| crystal | space group | functional | remark | energy of mixing from CuI and AgI in the F-43m structure [meV/atom] |
|---|---|---|---|---|
| CuAgI2 | P-4m2 | PBEsol | doubtful: the cell and its end members may not have kept one structure | 8.936 |